hydroxylated m-ZrO2(-111) with 4.5 bridging OH/nm², reaction MoCl5 → MoCl4* + Cl* at a full inhibitor layer of (dimethylamino)trimethylsilane (bound by SiMe3(NMe2) + H* → SiC3H9* + C2H7N; 3.0 per nm²), less one molecule per cell,, 1.33 nm² supercell by optB88-vdW//r2SCAN+rVV10 (remark: not checked against measurements; other bonds change too) → ΔE, separated reactants → adsorbed products -1.88 eV
reaction CCH2OH* + O* → CCHOH* + OH* on the Ru(0001) surface by RPBE//rev-vdW-DF2 (remark: not checked against measurements) → energy change of the surface reaction, each species adsorbed on its own 0.22 eV
W(110) with a (2×1) array of threefold-coordinated O adatoms at a coverage of 0.5 ML, reaction Hf(NEtMe)4 → Hf(NEtMe)3* + NEtMe* (Hf(NEtMe)4 = tetrakis(ethylmethylamido)hafnium), 1.13 nm² supercell by rev-vdW-DF2//r2SCAN+rVV10 (remark: not checked against measurements) → ΔE, separated reactants → adsorbed products -2.86 eV
a-SiO2 (4.1 OH/nm²), reaction [CHO2]* + MoCl5 → Cl* + [CHO2]MoCl4 at a full inhibitor layer of HCOOH (bound by HCOOH + OH* → CHO2* + H2O; 4.1 per nm²), less one molecule per cell,, 1.45 nm² supercell by HSE06-D3(BJ)//r2SCAN+rVV10 (remark: not checked against measurements; one patch of a glass that a learned potential made; the slab has a lower form) → ΔE, separated reactants → adsorbed products -0.46 eV